Compound & Symmetry & Case & Method & Remark & Result & observed \\
\hline
reaction SiCl3I* → SiCl3* + I* on tetragonal WSi2(112) & - & - & non-spin-polarized r2SCAN+rVV10//rev-vdW-DF2 & the same calculation in rev-vdW-DF2 missed its lab check; these minima needn't be the lowest & intrinsic forward barrier from the minimum immediately before the transition state 0.411 eV; reverse barrier from the local minimum just after the transition state 2.144 eV & - \\
surface-hydroxylated m-HfO$_2$($\bar{1}$11) (2.3 OH_t and 2.3 OH_br per nm²) & - & surface O atom (bonded to 2 Hf, and to Hf of the adsorbate; 0.6 Å below the adsorbate-free surface's top heavy atom) beside the adsorbed product of the step O-H* + HfCl4 → O-HfCl3* + HCl, coverage 0.76 per nm² & r2SCAN ΔSCF on r2SCAN+rVV10 geometries & its lab check passed, but had no case like this; the product may have lower forms & BE(O 1s) relative to E$_{vac}$ of the surface prior to adsorption (single-line experimental calibration) 535.06 eV; O 1s binding energy shift relative to the substrate peak -0.14 eV; ΔBE_initial(O 1s) vs. substrate peak -0.18 eV; final-state relaxation term in BE(O 1s) − BE(substrate O 1s) 0.04 eV & - \\
transition state of the gas-phase reaction Hf(CH3O)3Cp + SiH3OH → Hf(OSiH3)(CH3O)3 + CpH & - & singlet path; second reactant: a molecular model of a lone silanol, in its smallest model; surface modeled: silica & ωB97X-D3(BJ) & - & length of the forming H–C bond 1.36 angstrom; Mayer's bond order for the nascent hydrogen-carbon bond 0.51 & - \\
B-doped 3C-SiC (F-43m, 4.5×10²⁰ cm⁻³, 0.926% of Si sites substituted) & - & periodic array of neutral dopants, at the undoped r2SCAN lattice, no spin-orbit coupling & r²SCAN & not checked against measurements & Fermi energy measured down from the top of the valence band in the dopant-free host with as many holes and a uniform neutralizing background 0.066 eV & - \\
SiO$_2$(101) surface (α-cristobalite) bearing 4.9 OH/nm² as single silanols & - & reaction Hf-O-H* + SiCl4 → Hf-O-SiCl3* + HCl (next cycle's ligand exchange; following O-H* + HfCl4 → O-HfCl3* + HCl and then O-HfCl3* + H2O → O-HfCl2(OH)* + HCl and then O-HfCl2(OH)* + H2O → O-HfCl(OH)2* + HCl and then O-HfCl(OH)2* + H2O → O-Hf(OH)3* + HCl; the grafted Hf is bonded to one O and one OH of the surface), 1.63 nm² cell & ωB97M-V//r2SCAN+rVV10 & r2SCAN+rVV10 missed its lab check on barriers & activation barrier relative to an intermediate 1.20 eV; E$_{TS}$ relative to separated reactants -0.24 eV; E$_a$,rev (from an intermediate) 1.16 eV; overall energy barrier including desorption (largest rise from any state to a later one) 1.20 eV & - \\
a-InGaZnO$_4$ obtained at a quenching rate of 270 K ps⁻¹ & - & Zn atom (with a share of the trapped electrons; neighbours O at 2.13, 2.15, 2.17 and 2.18 Å; nearest metal In at 2.64 Å; 2.59 Å from the defect) at interstitial H (charge -1; as a hydroxyl; nearest metals Ga at 2.5 Å, Ga at 2.6 Å, Zn at 2.6 Å, Ga at 2.8 Å and Zn at 2.9 Å) & HSE06 ΔSCF on r2SCAN geometries & not checked against measurements; a learned potential made the glass; it may ionize in a larger cell; metals trap two of the electrons, and in HSE06 such forms are almost never as stable as charge +1; without the cell's charged background, about 0.2 eV higher per unit of positive charge & ΔBE(Zn 2p) relative to the Zn mean in the defect-free film 0.12 eV & - \\
an intermediate of the gas-phase oxidative addition PtCl2(CO) + H2 → PtH2Cl2(CO) & - & singlet, with both the old and the new bonds & ωB97X-D3(BJ) & - & relative entropy at 298 K and 1 bar (vs. separated reactants) -120.1 J/(mol K); sum of Hirshfeld charges on the atoms of the first reactant -0.12 e & - \\
gas-phase reaction Cr(vtms)(CO)5 → Cr(vtms)(CO)4 + CO & - & vtms: vinyltrimethylsilane & a collision-limit estimate on ωB97M(2)//PBE0-D3(BJ) & not checked against measurements & log10 k$_∞$ (s⁻¹), upper bound, 200 °C 3.4; log10 k$_∞$ (s⁻¹), upper bound, 300 °C 5.9; log10 k$_∞$ (s⁻¹), upper bound, 400 °C 7.6 & - \\
gas-phase reaction IrI2 → IrI + I & - & - & a collision-limit estimate on CCSD(T)//PBE0-D3(BJ) & not checked against measurements; spin-orbit coupling is treated only roughly & log10 k$_∞$ (s⁻¹), upper bound, 200 °C -14.0; log10 k$_∞$ (s⁻¹), upper bound, 300 °C -8.6; log10 k$_∞$ (s⁻¹), upper bound, 400 °C -4.9 & - \\
amorphous Si3N4 with 4.3 NH2 and 4.3 NH per nm² & - & reaction Mo(CO)6 → MoC6O6(NH2)* (in which the surface's Si-N bond parts, with what it took from the surface in brackets) at a full inhibitor layer of pivalic acid (bound by tBuCOOH + NH2* → C5H9O2* + NH3; 3.4 per nm²), less one molecule per cell,, 1.16 nm² cell, gas at 10 Pa & transition-state theory on optB88-vdW//r2SCAN+rVV10 & not checked against measurements; its edge-sharing tetrahedra may be unusually reactive; one patch of a glass that a learned potential made; the slab has a lower form; with estimated vibrations & log10 of the first-order rate constant for reaction of the adsorbed species, in s⁻¹, at 250 °C -11.0 & - \\
the gas-phase dissociation InF3(py)⁻ → InF2(py) + F⁻ & - & py: pyridine & ωB97M-V//ωB97X-D3(BJ) & not checked against measurements & energy of dissociation at 0 K 2.79 eV & - \\
4H-SiC & - & Mo$_\text{C}$ defect, on the 2b site with 4 Si neighbours at a mean 1.88 Å & r²SCAN & the spin is unsure & m$_{loc}$(Mo), q = +1, PAW-sphere projection 0.63 Bohr magnetons; m$_{loc}$(Mo), q = -1, PAW-sphere projection 0.07 Bohr magnetons & - \\
gaseous SeHBr & - & name: bromohydridoselenium & B2GP-PLYP-D3(BJ)//ωB97X-D3(BJ) & not checked against measurements & vertical IE 9.26 eV; adiabatic ionization energy 9.20 eV; E(neutral) − E(anion) with both at the neutral equilibrium geometry 0.60 eV; electron affinity (adiabatic) 1.83 eV & - \\
Ru(0001), with a full layer of H in fcc hollows & - & surface Ru atom (bonded to 2 H and 9 Ru; level with the adsorbate-free surface's top heavy atom) beside reacted ClF3 (split into ClF2 (on Ru) and F (on Ru)), coverage 0.99 per nm² & RPBE ΔSCF on r2SCAN+rVV10 geometries & its lab check passed, but had no case like this; other products may be lower & Ru 3d5/2 BE (vs. E$_F$, one-point calibration to experiment) 279.72 eV; Ru 3d5/2 binding energy shift relative to the substrate peak -0.27 eV & - \\
CH$_2$CH(ads) → CH$_2$C(ads) + H(ads) on Si-terminated C54-phase TiSi$_2$(111) & - & - & rev-vdW-DF2 & this method missed its lab check & intrinsic activation energy of the surface step, from the adsorbed reactant 1.13 eV & - \\
lutetium–platinum neutral-atom pair in isolation & - & lowest electronic state found, spin-unrestricted & scalar-relativistic r2SCAN & - & net number of unpaired electrons at 1.1 Å 1; net number of unpaired electrons at 1.2 Å 1; net number of unpaired electrons at 1.3 Å 1; net number of unpaired electrons at 1.4 Å 1; net number of unpaired electrons at 1.5 Å 1; net number of unpaired electrons at 1.6 Å 1 & - \\
acetylacetone (Hacac) adsorbed on the Co(0001) surface & - & Hacac: acetylacetone (enol) & r2SCAN+rVV10//rev-vdW-DF2 & the same calculation in rev-vdW-DF2 missed its lab check on binding energies & ΔG$_{ads}$ (harmonic approximation, 200 °C, 10 Pa) 0.13 eV; ΔG$_{ads}$ (harmonic approximation, 300 °C, 10 Pa) 0.43 eV; ΔG$_{ads}$ (harmonic approximation, 400 °C, 10 Pa) 0.73 eV & - \\
gallium arsenide GaAs & F$\bar{4}$3m, No. 216 & substitutional C on the As site at the As core of the undissociated 60° dislocation, Burgers vector 1/2⟨110⟩, line along ⟨110⟩, glide plane (111), core structure: glide set, with a 5/7 ring and a single period, one defect per 16.0 Å of line & r²SCAN & this method missed its lab check in Si; includes the potential of a charged line, which depends on the cell & binding energy to the dislocation in charge state -1 (positive = attractive) 0.59 eV & - \\
monoclinic Ga$_2$O$_3$ & - & N$_\text{i}$ defect, charge +1, spin 1, about Cs symmetry & DD-PBE0 on HSE06 geometries & - & total net spin on gallium atoms 0.10 electrons; total net spin on nitrogen atoms 1.08 electrons; total net spin on oxygen atoms 0.83 electrons & - \\
Li-Pd compound Li$_3$Pd & Fm$\bar{3}$m, No. 225 & - & r2SCAN + Boltzmann transport with electron-phonon scattering & this method missed its lab check on Hall coefficients for a constant mean free path & low-field Hall coefficient R$_0$ at T = 295 K 0.884 ×10⁻¹⁰ m³/C; phonon-limited Hall mobility μ$_H$ at 295 K 8.3 cm² V⁻¹ s⁻¹ & - \\
wurtzite AlN & P63mc & Mn on Al's site, in its lowest form at each charge & r²SCAN & not checked against measurements & (0/−1) acceptor level above the valence band 2.09 eV; rate of change with pressure of E$_T$ − E$_V$ for the (0/-1) level 20 meV/GPa; pressure coefficient of the (0/-1) transition level relative to the conduction band, as depth below the CBM 22 meV/GPa & AlN (P63mc): defect level above the valence band 2.6 eV (for Mn, deep acceptor, photoionization absorption bands) \\
bare Mo(110) surface & - & reaction [C6H5N]H* + MoCp2H2 → [C6H5N]MoH(C5H5)2* + H2 (MoCp2H2 = bis(cyclopentadienyl)dihydridomolybdenum) at a full inhibitor layer of aniline (bound by aniline → C6H6N* + ½ H2; 2.6 per nm²), 1.54 nm² cell, gas at 10 Pa & transition-state theory on r2SCAN+rVV10 & not checked against measurements; from a constrained structure, not a true saddle; the final products' energy is unknown; with estimated vibrations & log₁₀ of the net reaction rate per surface site (s⁻¹) at 150 °C, side reactions ignored -31.8; log₁₀ of the net reaction rate per surface site (s⁻¹) at 250 °C, side reactions ignored -26.0; log₁₀ of the net reaction rate per surface site (s⁻¹) at 350 °C, side reactions ignored -22.0 & - \\
Si(100)-(2×1), with one H on each dimer atom & - & HfI4 adsorbed, 1.18 nm² cell & HSE06-D3(BJ)//r2SCAN+rVV10 & not checked against measurements & ΔE$_{ads}$ for the molecularly adsorbed state (negative = stable) -0.84 eV & - \\
F-covered RuAl(110) (1.0 F/nm² on the terrace) & - & etch step *AlF + *F → AlF2(g) (the Al is an adatom, and takes F from the terrace), 1.00 nm² cell & r2SCAN+rVV10 & r2SCAN+rVV10's magnetism here may be an artefact & transition-state Bader charge of the reacting F atom -0.89 e & - \\